| Compound | Symmetry | System | lab value | Method | Remark | Result |
|---|---|---|---|---|---|---|
| monoclinic YScTe₂Se₂ | P2₁/c, no. 14 | temperature: 600, bands: hse06, carriers: electrons, doping: 19 | - | AMSET without the carriers' screening of phonons (r2SCAN's bands fitted to HSE06's, with spin-orbit coupling) | - | n-type Seebeck coefficient S (10¹⁹ cm⁻³, 600 K, AMSET) -412 μV K⁻¹; (S²σ)_max (n-type, T = 600 K, AMSET) 40.2 μW/(cm K²); n-type PF_max at 600 K (AMSET, best axis) 119.5 μW/(cm K²); n-type power factor anisotropy at 600 K (AMSET, best-axis peak over worst-axis value at the same doping) 1000; peak n-type ZT at 600 K with an assumed lattice thermal conductivity 1.32 |
| orthorhombic KCuS | Pnma, no. 62 | - | - | r2SCAN+rVV10 | - | B_0 20 GPa |
| tetragonal Ga₄GeO₄ | I4̄, no. 82 | - | - | DD-r2SCANH with spin-orbit coupling | - | E_g^dir − E_g (DD-r2SCANH) 0.40 eV |
| TiV4WSi2 | Pm | - | - | DFT (r2SCAN) | - | ΔH_f -0.4 eV/atom |
| Zr5Cl4 | P-3m1 | - | - | DFT (r2SCAN) | - | B_0 33 GPa |
| NiGa12O19 | C2/m | - | - | DFT (r2SCAN) | - | average volume per atom 10 A^3/atom |
| orthorhombic SiS₂ | - | - | formation enthalpy = -250.6 kJ/mol (298 K) | HSE06+D3 | - | ΔH_f -0.7 eV/atom |
| TiGe2O6 | P42/mnm | - | - | TASK | - | calculated difference between the minimum direct gap and the fundamental gap with the TASK functional 0.00 eV |
| Ni4Si | I4/m | - | - | DFT (r2SCAN) | - | ρ 8.37 g/cm³; energy relative to the most stable decomposition products 57 meV atom⁻¹; cohesive energy 4.95 eV/atom; DOS(E_F) 0.88 per eV per atom |
| α-CF4 | C2/c | (31-2) surface | - | r2SCAN+rVV10 | - | E_surf 0.1 J m⁻² |
| cubic Sc₂Mg₂O | Fd3̄m, no. 227 | - | - | r2SCAN+rVV10 | - | ΔH_f -1.3 eV/atom |
| tetragonal CmVO₄ | I4₁/a, no. 88 | - | - | Boltzmann equation in r2SCAN+U | - | proportion of κ_lat due to intermode phonon tunnelling at 600 K (Boltzmann transport, r²SCAN+U) 14.39 %; mean phonon Γ/ω at 600 K (r2SCAN+U BTE) 3.72 % |
| Ga3AsSe2 | P3m1 | - | - | r2SCAN+rVV10 | - | B_0 38 GPa |
| cubic Ba₇Ru₈O₂₄ | Pm3̄m, no. 221 | - | - | DFT (r2SCAN) | the magnetic order is undecided | highest magnetic moment on any atom 1.25 Bohr magnetons; saturation magnetization 0.43 T; Fermi-level spin polarization magnitude 26 %; magnetic energy difference ΔE = E_other − E_FM (lowest-energy other order) -1 meV per magnetic atom |
| orthorhombic Sc₂TaCo₃ | Cmmm, no. 65 | - | - | DFT (r2SCAN) | - | ΔH_f -0.3 eV/atom |
| CsLaSiO4 | P21/c | - | - | DFT (r2SCAN) | - | magnetization M 0.0 μB per atom |
| Gd6WO12 | R-3 | - | - | DFT (r2SCAN) | - | shear modulus G 68 GPa; elastic modulus 178 GPa |
| rhombohedral KNbO₃ | - | - | - | r2SCAN+rVV10 | - | magnetization M 0.0 μB per atom |
| HfSiAs | P4/nmm | (001) surface | - | DFT (r2SCAN) | - | work function φ 5.1 eV |
| Ti3TaN4 | I4/mmm | - | - | DFT (r2SCAN) | - | ρ 8.07 g/cm³; cohesive energy 6.88 eV/atom; DOS(E_F) 0.427 per eV per atom |
| fluorite-type PtGa2 | Fm-3m | (111) surface | - | DFT (r2SCAN) | - | work function φ 4.3 eV |
| (CO2)(BF3)2 | P-1 | - | - | r2SCAN+rVV10 | - | average volume per atom 13 A^3/atom |
| LiMn3AsTe3 | R3m | - | - | DFT (r2SCAN) | - | average volume per atom 29 A^3/atom |
| CdGa4ON4 | R3m | temperature: 300 | - | DFT (r2SCAN) | - | lattice thermal conductivity along [001] at 300 K obtained by solving the BTE with r2SCAN force constants 17.67 W/m·K |